B1 radium selenide, temperature: 300; r2SCAN meta-GGA; lattice thermal conductivity along the c axis at 300 K (BTE, r2SCAN): 4.82 W/mK
ScTa3O6 (space group R-3); r2SCAN meta-GGA; volume: 13.6 Å³/atom
Cu$_{4}$AlSi (space group P3m1), (11-20) facet; r2SCAN meta-GGA; surface energy σ: 1.00 J m-2
HgAsP (space group Pna2$_{1}$), temperature: 300; r2SCAN meta-GGA; lattice thermal conductivity along the most conductive direction at 300 K (BTE, r2SCAN): 1.33 W/mK; κ$_{L}$ (avg., isotopically pure, 300 K, r2SCAN-BTE): 1.05 W/mK; relative weight of four-phonon processes in the scattering of heat-conducting phonons at 300 K (r2SCAN Boltzmann transport): 23.1 %; mean free path above which phonons carry half of the heat at 300 K (Boltzmann transport, r²SCAN): 58.4 nm; a-axis lattice thermal conductivity at 300 K (r2SCAN, phonon BTE): 1.05 W/mK; lattice thermal conductivity along the b axis at 300 K (BTE, r2SCAN): 0.75 W/mK
Sc$_{2}$ZrN$_{3}$ (space group Immm); r2SCAN meta-GGA; volume: 11.6 Å³/atom
CsGeSe$_{2}$ (space group C2/m); r2SCAN+rVV10; computed bandgap energy: 1.56 eV
wurtzite GaP (space group P63mc), temperature: 300, mass of: P, mass: 74.9; Boltzmann equation in the hybrid HSE06, with P's mass set to 74.9; coherence fraction κ$_{C}$/κ$_{L}$ at 300 K (HSE06 phonon BTE, one element's mass changed): 0.06 %; HSE06-BTE ratio of four-phonon to total scattering for heat-conducting modes at T = 300 K, with the mass of one atomic species altered: 8.9 %; MFP above which phonons carry half of the heat at 300 K (HSE06 Boltzmann transport, mass of one element altered): 161.5 nm; a-axis phonon thermal conductivity κ$_{ph}$ at T = 300 K from HSE06 Boltzmann transport with one element's mass artificially changed: 53.73 W/mK; b-axis lattice thermal conductivity κ$_{lat}$ at 300 K with mass substitution on one element (HSE06, phonon BTE): 53.73 W/mK; lattice thermal conductivity along the c axis at 300 K (BTE, HSE06) with the atomic mass of one element altered: 51.35 W/mK
Na$_{3}$SnBi$_{2}$ (space group P4/mmm); r2SCAN+rVV10; lowest principal plasma energy: 2.53 eV; E$_{p}$,mid/E$_{p}$,max of the three principal plasma energies: 1; solar absorptivity of a planar surface: 24 %; visible light transmission (VLT) at 10 nm film thickness: 72 %; plasmonic quality factor −ε$_{1}$/ε$_{2}$ at 1064 nm: 5.89; reflectance (1064 nm): 87 %